| Compound | Case | Method | Remark | ΔBE(O 1s), final-state component, w.r.t. avg. BE inside defect-free a-Al2O3 [eV] |
|---|---|---|---|---|
| bilayer of a-Al2O3 on top of a-SiO2 | added O atom (bonded to 2 Si at 1.66 to 1.98 Å and 1 Al at 1.91 Å; 0.4 Å into the amorphous SiO2 from the interface) at interstitial O (charge -2; 0.4 Å into the amorphous SiO2 from the interface) in a stack | PBEsol ΔSCF on HSE06 geometries | atoms' shifts narrowly missed their lab check; one small model of the interface; includes a wider rearrangement of the stack; atoms move off their sites; a lower structure may be missing; includes this model's interface dipole | 0.06 |